Simulation summary

Hf2RhIr (Fm-3m) / Meep, on r²SCAN / photomask dense-line image contrast 96.2 % / two-pitch best-focus delta of the mask 5.1 nm
MnRuAl₃ (P4mm) / Meep, on r²SCAN / photomask dense-line image contrast 94.7 % / two-pitch best-focus delta of the mask 5.8 nm
DyHfHg₂ (Fm3̄m) / Meep, on r²SCAN / photomask dense-line image contrast 95.0 % / two-pitch best-focus delta of the mask 7.8 nm
SrOs₂B₂ (Fddd) / Meep, on r²SCAN / photomask dense-line image contrast 97.7 % / two-pitch best-focus delta of the mask 5.9 nm
Ir₂GaGe (Pmn2₁) / Meep, on r²SCAN+rVV10 / photomask dense-line image contrast 97.0 % / two-pitch best-focus delta of the mask 5.5 nm
TaIr₂B₂ (Cc) / Meep, on r²SCAN / photomask dense-line image contrast 96.1 % / two-pitch best-focus delta of the mask 5.7 nm
half-Heusler MgNiBi (F-43m) / Meep, on r²SCAN+rVV10 / photomask dense-line image contrast 92.7 % / two-pitch best-focus delta of the mask 12.2 nm
HfIr₂B₂ (Cc) / Meep, on r²SCAN with the gap of HSE06 / photomask dense-line image contrast 95.8 % / two-pitch best-focus delta of the mask 5.6 nm